First-principles data

Compound	Case	Method	Remark	Total energy with respect to the rutile phase [meV per formula unit]
anatase-phase TiO<sub>2</sub> with 2 Mg substituted for Ti and 2 O atoms removed in a cell of 8 formula units	lowest-energy configuration found, zero stress	HSE06 on r²SCAN+rVV10 geometries	the same calculation in r2SCAN+rVV10 missed its lab check; the rutile cell is probably only metastable; the anatase cell is probably only metastable; the anatase cell is partly reconstructed; these methods wrongly put other TiO2 phases below rutile	-259.9